First-principles data

At the HSE06@PBE level, Ba1 S2 Sn1 (space group P21/c) (uniaxially strained by +2% along [010]) shows a calculated E_g (direct) of 2.297 eV. In experiments on unstrained Ba1 S2 Sn1 (monoclinic, P21/c), the band gap is 2.4 eV.